Calculated properties

Crystal  Symmetry  System  Method  Average distance from each atom to its closest neighbor [Å]  Slab thickness between the outermost nuclei [Å]  Separation of the closest pair of atoms [Å]
ordered NiGe0.5Si0.5  P2_1, #4  (0 0 1) facet, 9.1 Å slab  DFT-LDA  2.272  8.429  2.172
Zr2TiC3  Immm  (001) surface, 14.6 Å film  GGA-PBE  2.226  12.75  2.154